{"compound": "monoclinic ordered FeIn1.5Ga0.5Se4", "space_group": "C2, #5", "method": "r2SCAN meta-GGA", "magnetic moment [μB per atom]": 0.57}